Calculated properties

HgIr₂O₆ [C2/m, monoclinic] by r2SCAN shifted to the HSE06 gap => computed E_onset − Eg 0.03 eV, photon energy at which the direct absorption coefficient reaches 10 μm⁻¹ 1.03 eV, direct absorption coefficient at 589 nm 76 per μm, ideal solar conversion efficiency of a 0.5 micron thick PV cell without phonon-assisted absorption 29.8 %
PuSbI₆ [C2, monoclinic] by r2SCAN+rVV10 shifted to the HSE06 gap => computed E_onset − Eg 0.20 eV, photon energy at which the direct absorption coefficient reaches 10 μm⁻¹ 4.14 eV, direct absorption coefficient at 589 nm 0.00 per μm, ideal solar conversion efficiency of a 0.5 micron thick PV cell without phonon-assisted absorption 4.5 %
Ti₂IBrCl₂ [Pmn2₁, orthorhombic] by r2SCAN+U+rVV10 shifted to the HSE06 gap => computed E_onset − Eg 0.13 eV, photon energy at which the direct absorption coefficient reaches 10 μm⁻¹ 2.82 eV, direct absorption coefficient at 589 nm 0.00 per μm, ideal solar conversion efficiency of a 0.5 micron thick PV cell without phonon-assisted absorption 6.9 %
CsICl₃ [I4/mmm, tetragonal] by r2SCAN shifted to the HSE06 gap + SOC => computed E_onset − Eg 0.00 eV, photon energy at which the direct absorption coefficient reaches 10 μm⁻¹ 2.11 eV, ideal solar conversion efficiency of a 0.5 micron thick PV cell without phonon-assisted absorption 22.3 %
CsSbSe₂ [P2₁/c, monoclinic] by r2SCAN+rVV10 shifted to the HSE06 gap => computed E_onset − Eg 0.30 eV, photon energy at which the direct absorption coefficient reaches 10 μm⁻¹ 2.60 eV, direct absorption coefficient at 589 nm 0.00 per μm, ideal solar conversion efficiency of a 0.5 micron thick PV cell without phonon-assisted absorption 15.2 %
CsNaSb [I4/mmm, tetragonal] by r2SCAN+rVV10 shifted to the HSE06 gap => computed E_onset − Eg 0.38 eV, photon energy at which the direct absorption coefficient reaches 10 μm⁻¹ 2.30 eV, direct absorption coefficient at 589 nm 7.9 per μm, ideal solar conversion efficiency of a 0.5 micron thick PV cell without phonon-assisted absorption 10.4 %
Li3La2PuSe6 [C2/m] by r2SCAN+rVV10 shifted to the HSE06 gap => computed E_onset − Eg 0.51 eV, photon energy at which the direct absorption coefficient reaches 10 μm⁻¹ 3.66 eV, direct absorption coefficient at 589 nm 0.00 per μm, ideal solar conversion efficiency of a 0.5 micron thick PV cell without phonon-assisted absorption 7.7 %
CdZn₄Te₄S [Imm2, orthorhombic] by r2SCAN+rVV10 shifted to the HSE06 gap => computed E_onset − Eg 0.16 eV, photon energy at which the direct absorption coefficient reaches 10 μm⁻¹ 3.27 eV, direct absorption coefficient at 589 nm 0.55 per μm, ideal solar conversion efficiency of a 0.5 micron thick PV cell without phonon-assisted absorption 18.4 %
P₁₅H [P1̄, triclinic] by r2SCAN+rVV10 shifted to the HSE06 gap => computed E_onset − Eg 0.43 eV, photon energy at which the direct absorption coefficient reaches 10 μm⁻¹ 2.82 eV, direct absorption coefficient at 589 nm 0.00 per μm, ideal solar conversion efficiency of a 0.5 micron thick PV cell without phonon-assisted absorption 9.9 %
KTl2TiBr6 [P-1] by r2SCAN+U+rVV10 shifted to the HSE06 gap => computed E_onset − Eg 1.15 eV, photon energy at which the direct absorption coefficient reaches 10 μm⁻¹ 3.77 eV, direct absorption coefficient at 589 nm 0.00 per μm, ideal solar conversion efficiency of a 0.5 micron thick PV cell without phonon-assisted absorption 2.7 %
GaS2 [P-1] by r2SCAN+rVV10 shifted to the HSE06 gap => computed E_onset − Eg 0.26 eV, photon energy at which the direct absorption coefficient reaches 10 μm⁻¹ 4.14 eV, direct absorption coefficient at 589 nm 0.00 per μm, ideal solar conversion efficiency of a 0.5 micron thick PV cell without phonon-assisted absorption 12.3 %
MgMnAu₂O₆ [C2/c, monoclinic] by r2SCAN+U shifted to the HSE06 gap => computed E_onset − Eg 0.08 eV, photon energy at which the direct absorption coefficient reaches 10 μm⁻¹ 2.66 eV, direct absorption coefficient at 589 nm 0.00 per μm, ideal solar conversion efficiency of a 0.5 micron thick PV cell without phonon-assisted absorption 13.0 %
Li2YBiS4 [P2/m] by r2SCAN shifted to the HSE06 gap + SOC => computed E_onset − Eg 0.46 eV, photon energy at which the direct absorption coefficient reaches 10 μm⁻¹ 2.69 eV, direct absorption coefficient at 589 nm 0.00 per μm, ideal solar conversion efficiency of a 0.5 micron thick PV cell without phonon-assisted absorption 10.1 %
Rb₂TlNpO₆ [I4/mmm, tetragonal] by r2SCAN shifted to the HSE06 gap + SOC => computed E_onset − Eg 0.48 eV, photon energy at which the direct absorption coefficient reaches 10 μm⁻¹ 4.02 eV, direct absorption coefficient at 589 nm 0.00 per μm, ideal solar conversion efficiency of a 0.5 micron thick PV cell without phonon-assisted absorption 4.8 %
BaMo2O3(PO4)(P2O7) [Cc] by r2SCAN+U shifted to the HSE06 gap => computed E_onset − Eg 0.28 eV, photon energy at which the direct absorption coefficient reaches 10 μm⁻¹ 2.14 eV, ideal solar conversion efficiency of a 0.5 micron thick PV cell without phonon-assisted absorption 14.7 %
KTlAg₂I₄ [I222, orthorhombic] by r2SCAN shifted to the HSE06 gap + SOC => computed E_onset − Eg 0.42 eV, photon energy at which the direct absorption coefficient reaches 10 μm⁻¹ 3.33 eV, direct absorption coefficient at 589 nm 0.00 per μm, ideal solar conversion efficiency of a 0.5 micron thick PV cell without phonon-assisted absorption 4.8 %
Ba₂CaCu₂CdO₆ [P4/mmm, tetragonal] by r2SCAN shifted to the HSE06 gap => computed E_onset − Eg 0.55 eV, photon energy at which the direct absorption coefficient reaches 10 μm⁻¹ 2.30 eV, direct absorption coefficient at 589 nm 1.8 per μm, ideal solar conversion efficiency of a 0.5 micron thick PV cell without phonon-assisted absorption 15.4 %
KLiSnS₂ [C2/m, monoclinic] by r2SCAN+rVV10 shifted to the HSE06 gap => computed E_onset − Eg 0.11 eV, photon energy at which the direct absorption coefficient reaches 10 μm⁻¹ 3.36 eV, direct absorption coefficient at 589 nm 0.00 per μm, ideal solar conversion efficiency of a 0.5 micron thick PV cell without phonon-assisted absorption 10.8 %
Li₃MnRhO₆ [C2, monoclinic] by r2SCAN+U shifted to the HSE06 gap => computed E_onset − Eg 0.01 eV, photon energy at which the direct absorption coefficient reaches 10 μm⁻¹ 1.53 eV, direct absorption coefficient at 589 nm 7.2 per μm, ideal solar conversion efficiency of a 0.5 micron thick PV cell without phonon-assisted absorption 30.1 %
PaRhSbH [P3m1] by r2SCAN shifted to the HSE06 gap => computed E_onset − Eg 0.27 eV, photon energy at which the direct absorption coefficient reaches 10 μm⁻¹ 0.90 eV, direct absorption coefficient at 589 nm 67 per μm, ideal solar conversion efficiency of a 0.5 micron thick PV cell without phonon-assisted absorption 13.6 %
V2CoRhGe2 [Pm] by r2SCAN shifted to the HSE06 gap => computed E_onset − Eg 0.30 eV, photon energy at which the direct absorption coefficient reaches 10 μm⁻¹ 2.02 eV, direct absorption coefficient at 589 nm 24 per μm, ideal solar conversion efficiency of a 0.5 micron thick PV cell without phonon-assisted absorption 24.6 %
Ba₂MgSbAs [Cmc2₁, orthorhombic] by r2SCAN+rVV10 shifted to the HSE06 gap => computed E_onset − Eg 0.34 eV, photon energy at which the direct absorption coefficient reaches 10 μm⁻¹ 2.21 eV, direct absorption coefficient at 589 nm 4.9 per μm, ideal solar conversion efficiency of a 0.5 micron thick PV cell without phonon-assisted absorption 20.9 %
C5H5ClCuN3O2 [P21/c] by r2SCAN+rVV10 shifted to the HSE06 gap => computed E_onset − Eg 0.12 eV, photon energy at which the direct absorption coefficient reaches 10 μm⁻¹ 3.72 eV, direct absorption coefficient at 589 nm 2.5 per μm, ideal solar conversion efficiency of a 0.5 micron thick PV cell without phonon-assisted absorption 20.4 %
4H-lead diiodide by r2SCAN shifted to the HSE06 gap + SOC => computed E_onset − Eg 0.05 eV, photon energy at which the direct absorption coefficient reaches 10 μm⁻¹ 2.68 eV, direct absorption coefficient at 589 nm 0.93 per μm, ideal solar conversion efficiency of a 0.5 micron thick PV cell without phonon-assisted absorption 19.6 %